DFT results

Compound  Symmetry  System  Method  Remark  Surface energy per unit area [J/m²]
weissbergite (TlSbS2)  P-1  (001) surface, 11.2 Å film  sX-LDA  doubtful: it includes the strain energy of another functional's geometry  0.21